First-principles data

| Formula | Space group | System | Theory | Calculated bandgap energy [eV] |
|---|---|---|---|---|
| In7CdHgAg8AsTe7S7 | P1 | nonmagnetic calculation | HSEsol | 1.19 |
| Al2PtIr2Ta3Sb | I-4m2 | - | r2SCANh | 0.87 |
| Ta4S | P4/nmm | - | r²SCAN | 0.00 |
| CoMnAs2 | P-3m1 | - | r²SCAN | 0.00 |